First-principles data

r²SCAN+SOC predicts that Pb4Se3Te in Cmmm has a calculated energy of the lowest unoccupied state relative to the highest occupied state of 0.069 eV.